First-principles data

Task: estimate the r2SCAN + SOC result for Y3Ga5SiO14 (space group P3).
Answer: VB spin splitting 1 meV and conduction-electron spin splitting 0.00 meV

Q: What does r2SCAN + SOC give for ordered Cs2Rb0.5K0.5Sb (space group P-6m2)?
A: The VB spin splitting is 5 meV, the α (VB spin splitting) is 0.12 eV Å and the conduction-electron spin splitting is 0.00 meV.